Calculated properties

crystal & symmetry & functional & calculated energy gap [eV] \\
\hline
ZrSn(BO$_{3}$)$_{2}$ & R$\bar{3}$, No. 148 & DFT-HSE06 & 4.60 \\